Simulation summary

1. low-temperature germanium disulfide in Fdd2, (111) facet: r2SCAN+rVV10 surface energy per unit area 0.27 J/m^2
2. Fe2NiB in I-4, (121) facet: r²SCAN surface energy per unit area 2.62 J/m^2
3. Sc5Ga2Bi in I4/mcm, (114) facet: r²SCAN surface energy per unit area 1.19 J/m^2
4. SrBi2O6 in P-31m, (2-1-12) surface: r2SCAN+rVV10 surface energy per unit area 0.98 J/m^2
5. Hg2SnSiAs4 in I-4, (121) facet: r²SCAN surface energy per unit area 0.52 J/m^2
6. PbGa4O8 in C2/m, (20-1) facet: r²SCAN surface energy per unit area 0.79 J/m^2
7. lithium diselenide in P6_3/mmc, (10-12) facet: r²SCAN surface energy per unit area 0.35 J/m^2
8. Zr3SiO8 in I-42m, (110) facet: r²SCAN surface energy per unit area 1.48 J/m^2
9. ordered Mg0.2Zn0.8Te in P3m1, (11-20) facet: r²SCAN surface energy per unit area 0.28 J/m^2
10. LaRhGe2 in Cmcm, (131) surface: r²SCAN surface energy per unit area 1.06 J/m^2
11. β-bismuth tetratitanate, (110) facet: r²SCAN surface energy per unit area 0.65 J/m^2
12. Sc3GaO6 in R-3, (0001) surface: r²SCAN surface energy per unit area 1.58 J/m^2
13. Rb3Mn2Br7 in I4/mmm, (101) facet: r²SCAN surface energy per unit area 0.19 J/m^2
14. BaSrHfNbO6 in F-43m, (110) surface: r²SCAN surface energy per unit area 1.44 J/m^2
15. BaPb3O4 in P-62c, (21-30) surface: r²SCAN surface energy per unit area 0.43 J/m^2
16. BaSrMgAs2 in Cmc2_1, (150) facet: r2SCAN+rVV10 surface energy per unit area 0.83 J/m^2
17. Heusler Co2VAl, (111) facet: r²SCAN surface energy per unit area 3.08 J/m^2
18. Cu2ZnSiSe3S in P1, (010) facet: r2SCAN+rVV10 surface energy per unit area 0.60 J/m^2
19. Sr3RuO6 in P2_1/c, (10-1) facet: r²SCAN surface energy per unit area 0.91 J/m^2
20. CaMoN3 in C2/m, (100) facet: r²SCAN (remark: may be polar) surface energy per unit area 0.91 J/m^2
21. ThCo2Ni3 in Cmmm, (010) surface: r²SCAN surface energy per unit area 1.94 J/m^2
22. YMoN3 in C2/c, (100) facet: r²SCAN surface energy per unit area 1.59 J/m^2
23. Cu2AlBS4 in I-4, (103) facet: r²SCAN surface energy per unit area 0.67 J/m^2
24. LaMgGa in P-62m, (11-20) surface: GGA-PBEsol surface energy per unit area 1.07 J/m^2
25. K3TbF6 in P21/c, (010) surface: r²SCAN surface energy per unit area 0.36 J/m^2
26. Zr2Zn in I4/mmm, (105) facet: r2SCAN+rVV10 surface energy per unit area 1.97 J/m^2
27. (C4H4N2)(C2I2) in P-1, (100) facet: r2SCAN+rVV10 surface energy per unit area 0.17 J/m^2
28. ordered Ga0.75Al0.25P in I-42m, (211) facet: r²SCAN surface energy per unit area 1.12 J/m^2
29. RbCu3Se2 in P-3m1, (0001) surface: r²SCAN (remark: may be polar) surface energy per unit area 0.60 J/m^2
30. La6MoO12 in R-3, (3-1-21) facet: r²SCAN surface energy per unit area 0.65 J/m^2
31. indium fluoride in R-3c, (01-15) facet: r2SCAN+rVV10 (remark: perhaps lowered by a distortion) surface energy per unit area 0.73 J/m^2
32. BaTb2Te4 in Pnma, (201) surface: r²SCAN (remark: may be polar) surface energy per unit area 0.57 J/m^2